{"compound": "Sc6FeS2", "space_group": "P-62m", "method": "DFT (r2SCAN)", "net magnetization [T]": 0.13, "DOS spin polarization at E_F [%]": -8}